Computed values

Within PBE0-D3(BJ)/SMD//B3LYP-D4, the aqueous Ti(OH)₃-OTi(OH)₃ + HF₂⁻ reaction (Ti–O cleavage, TiO₂ cluster model) (3 added explicit waters, c(etchant) = 1 mol/L, via initial addition of the new group to the metal) (remark: this method missed its lab check; the metal has fewer neighbors than in many solids, so may react far more easily than its film; the metal may hold too few waters; ωB97M-V's barriers on metals are below measured ones; forms with a further bridge, which can be much lower, were left out) is found to have an overall free-energy barrier ΔG‡ (25 °C, largest climb from the reactants or any earlier minimum) of 43.8 kJ/mol and a log₁₀(k_TST/s⁻¹) per bond (25 °C, [etchant] = 1 M) of 5.1. the aqueous oxidation of the Si-H bond of Si(OH)-H on an edge of a ten-atom cage cut from silicon and capped with H, as on a (100) face (a cluster model of silicon) by HO2⁻ (1 M etchant, +3 explicit H2O, multi-step oxidation) was studied in PBE0-D3(BJ)/SMD//B3LYP-D4 (remark: this method missed its lab check), where its overall free-energy barrier ΔG‡ (25 °C, largest climb from the reactants or any earlier minimum) equals 51.6 kJ/mol and its log₁₀(k_TST/s⁻¹) per bond (25 °C, [etchant] = 1 M) equals 3.8. Within ωB97M-V/C-PCM//B3LYP-D4, the hydrolysis of the Si–C bond in Si(CH₂SiH₃)F₂-CH₂SiH₃ (a cluster model of SiC or SiCO) by water in aqueous solution (+3 explicit H2O, pure H2O, associative, not the lowest path found) (remark: this method missed its lab check) is found to have an overall free-energy barrier ΔG‡ (25 °C, largest climb from the reactants or any earlier minimum) of 178.1 kJ/mol. Within PBE0-D3(BJ)/SMD//B3LYP-D4, the aqueous cleavage of the Si-O bond of Si(OH)2F-OSiH3 (a cluster model of SiO2) by H2F3⁻ (3 further explicit waters, etchant at 1 mol/L, associative path) (remark: this method missed its lab check) is found to have an overall free-energy barrier ΔG‡ (25 °C, largest climb from the reactants or any earlier minimum) of 36.5 kJ/mol and a log₁₀(k_TST/s⁻¹) per bond (25 °C, [etchant] = 1 M) of 6.4. the aqueous cleavage of the Si-Sn bond of SiH3-SnH3 (a cluster model of SiGeSn) by OH⁻ (3 further explicit waters, etchant at 1 mol/L, associative path) was studied in PBE0-D3(BJ)/SMD//B3LYP-D4 (remark: this method missed its lab check), where its overall free-energy barrier ΔG‡ (25 °C, largest climb from the reactants or any earlier minimum) equals 55.2 kJ/mol and its log₁₀(k_TST/s⁻¹) per bond (25 °C, [etchant] = 1 M) equals 3.1. the wet-etch step in which HF and H₃O⁺ in water jointly break the Sc-O bond of the Sc₂O₃ cluster model ScF₂(H₂O)-OSc(OH)₂(H₂O) (route starting with metal binding of the new group, in 1 M pre-associated etchant with 3 extra explicit solvent waters) was studied in PBE0-D3(BJ)/SMD//B3LYP-D4 (remark: this method missed its lab check; the metal has fewer neighbors than in many solids, so may react far more easily than its film; the metal may hold too few waters; ωB97M-V's barriers on metals are below measured ones; forms with a further bridge, which can be much lower, were left out), where its overall free-energy barrier ΔG‡ (25 °C, largest climb from the reactants or any earlier minimum) equals 38.8 kJ/mol and its log10 of the Eyring rate constant per bond (s⁻¹) at 25 °C and 1 M preassociated etchant equals 6.0. rupture of the silicon–oxygen bond of the low-k organosilicate model compound Si(CH₃)₃-OSiH₃ by the OH⁻ anion in an aqueous medium (explicit solvation by 3 further H2O, 1 mol dm⁻³ etchant, by an associative mechanism) was studied in PBE0-D3(BJ)/SMD//B3LYP-D4 (remark: this method missed its lab check), where its overall free-energy barrier ΔG‡ (25 °C, largest climb from the reactants or any earlier minimum) equals 77.8 kJ/mol and its log₁₀(k_TST/s⁻¹) per bond (25 °C, [etchant] = 1 M) equals -0.8. H₃PO₄ attack on cluster-modeled low-k organosilicate (Si(CH₃)(OH)₂-OSi(OH)₃) in water with Si-O bond rupture (3 extra explicit H2O, [etchant] = 1 M, direct, adduct-free alternative to the lowest pathway found) was studied in ωB97M-V/C-PCM//B3LYP-D4 (remark: this method missed its lab check), where its overall free-energy barrier ΔG‡ (25 °C, largest climb from the reactants or any earlier minimum) equals 85.0 kJ/mol. Within PBE0-D3(BJ)/SMD//B3LYP-D4, the aqueous Hf(OH)₂F-OHf(OH)₃ + OH⁻ reaction (Hf–O cleavage, HfO₂ cluster model) (with 3 extra water molecules treated explicitly, 1 mol L⁻¹ etchant, via hydrolysis) (remark: this method missed its lab check; the metal has fewer neighbors than in many solids, so may react far more easily than its film; the metal may hold too few waters; ωB97M-V's barriers on metals are below measured ones; forms with a further bridge, which can be much lower, were left out) is found to have an overall free-energy barrier ΔG‡ (25 °C, largest climb from the reactants or any earlier minimum) of 50.9 kJ/mol and a log₁₀(k_TST/s⁻¹) per bond (25 °C, [etchant] = 1 M) of 3.9. Within ωB97M-V/C-PCM//B3LYP-D4, the aqueous cleavage of the Si-H bond of Si(SiH3)(PH2)(OH)-H (a cluster model of silicon with phosphorus) by water (3 further explicit waters, in pure water, associative path) (remark: this method missed its lab check) is found to have an overall free-energy barrier ΔG‡ (25 °C, largest climb from the reactants or any earlier minimum) of 107.0 kJ/mol and a lg(k/s⁻¹) per bond from Eyring theory in pure H2O at 25 °C of -6.0. Within ωB97M-V/C-PCM//B3LYP-D4, the Ge–H bond-breaking reaction between the HF₂⁻ anion and the Ge model cluster GeH(GeH₃)₂-H with water as solvent (with 4 extra water molecules treated explicitly, 1 mol L⁻¹ etchant, direct pathway involving no adduct) (remark: this method missed its lab check; ωB97M-V's barriers for Ge and SiGe are far above those from measured etch rates) is found to have an overall free-energy barrier ΔG‡ (25 °C, largest climb from the reactants or any earlier minimum) of 143.0 kJ/mol and a log₁₀(k_TST/s⁻¹) per bond (25 °C, [etchant] = 1 M) of -12.3. the aqueous cleavage of the Si-Si bond of Si(SiH3)(OH)2-SiH3 (a cluster model of silicon) by water (helped by F⁻) (3 further explicit waters, etchant at 1 mol/L, associative path) was studied in ωB97M-V/SMD//B3LYP-D4 (remark: this method missed its lab check), where its overall free-energy barrier ΔG‡ (25 °C, largest climb from the reactants or any earlier minimum) equals 70.6 kJ/mol, its log₁₀(k_TST/s⁻¹) per bond (25 °C, [etchant] = 1 M) equals 0.4 and its decimal logarithm of the second-order Eyring rate coefficient per bond in dm³ mol⁻¹ s⁻¹ at 25 °C and infinite dilution equals 0.4.